| crystal | case | method | remark | electron affinity [eV] |
|---|---|---|---|---|
| ordered Bi2Se0.5Te2.5 | ultrathin sheet, in-plane uniaxial ε = +3.6%, ⊥ shortest lattice translation | PBE | - | 4.7 |
| InSbSeTe2 | ultrathin sheet | PBE | doubtful | 4.8 |
| ordered TiSe1.5S0.5 | ultrathin sheet, +1.5% in-plane biaxial strain | PBE | - | 5.7 |
| In6TeS2Se3 | ultrathin sheet | LDA | - | 4.7 |
| ordered WS1.5Se0.5 | ultrathin sheet | LDA | doubtful | 3.8 |
| molybdenum dioxide (MoO2) | ultrathin sheet, +1% in-plane biaxial strain | PBEsol | - | 5.8 |
| cobalt(II) bromide (CoBr2) | ultrathin sheet | HSE06 | - | 3.9 |
| ordered W0.5Mo0.5S2 | ultrathin sheet | PW91 | - | 5.5 |
| ordered AlTe0.5Se0.5 | ultrathin sheet | PBEsol | doubtful | 3.7 |
| Cr2F3Cl3 | sheet | r2SCAN | doubtful | 5.3 |
| ordered W0.5Mo0.5Se2 | ultrathin sheet | PBE0 | - | 3.3 |
| MgSnS2 | sheet, +4% uniaxial strain along a shortest lattice vector | PBE+rVV10L | doubtful | 4.7 |
| Hf2SnS3Se3 | ultrathin sheet, -1.5% in-plane biaxial strain | PBE | - | 5.4 |
| MoSeTe | ultrathin sheet, uniaxial Δa/a0 = -3%, with a the shortest lattice vector | LAK | doubtful | 3.3 |
| LiBiBr4 | ultrathin sheet | HSE06 | - | 4.3 |
| Bi2Te2Se | ultrathin sheet, +1% in-plane biaxial strain | MS2 | doubtful | 5.1 |